Computed values

Si (space group Fd-3m, cubic), Mo substituting for Si at the 90° Shockley partial, Burgers vector 1/6⟨112⟩, line along ⟨110⟩, glide plane (111), core structure: glide set, with the double-period reconstruction, one defect per 15.4 Å of line; dielectric-dependent r²SCAN hybrid on r²SCAN geometries (remark: the same calculation in r2SCAN missed its lab check); binding energy to the dislocation (positive = attractive) for a mid-gap Fermi level, charge state -1 at the core and 0 in the bulk: 0.71 eV
Ta (space group Im-3m, cubic), substitutional Ga on the Ta site at the 1/2⟨111⟩ edge dislocation, 1/2⟨111⟩(110) slip system, dislocation line along ⟨112⟩, one defect every 8.0 Å along the dislocation; DFT-PBEsol (remark: the same calculation in r2SCAN missed its lab check); binding energy to the dislocation (positive = attractive): 0.63 eV
SiC (space group P6₃mc, hexagonal), substitutional C on the Si site at the Si-core 90° Shockley partial in the basal plane, 4H polytype, Burgers vector 1/3⟨1-100⟩, line along ⟨11-20⟩, glide plane (0001), core structure: glide set, with the double-period reconstruction, one defect per 12.3 Å of line; dielectric-dependent r²SCAN hybrid on r²SCAN geometries (remark: the same calculation in r2SCAN missed its lab check in Si); binding energy to the dislocation in charge state 0 (positive = attractive): 1.48 eV
GaAs (space group F-43m, cubic), interstitial O atom at the As-type core of the Frank partial of vacancy character, partial with b = 1/3⟨111⟩ bounding a (111) stacking fault, ξ ∥ ⟨110⟩, lowest-energy core of those found, 1 defect per 16.0 Å of line length; DFT-r2SCAN (remark: this method missed its lab check in Si); binding energy to the dislocation in charge state 0 (positive = attractive): 1.29 eV; binding energy to the dislocation in charge state -2 (positive = attractive): 1.55 eV
Ge (space group Fd-3m), interstitial Co at the perfect screw dislocation, Burgers vector 1/2⟨110⟩, line along ⟨110⟩, core structure: glide set, reconstructed with a double period, one defect per 16.1 Å of line; HSE06 on r²SCAN geometries (remark: the same calculation in r2SCAN missed its lab check in Si; an electronic state is unsure); defect–dislocation interaction energy, attraction counted as positive, Fermi energy 0.17 eV above the valence band edge: 0.10 eV; defect–dislocation interaction energy, attraction counted as positive, Fermi energy 0.42 eV above the valence band edge: 0.26 eV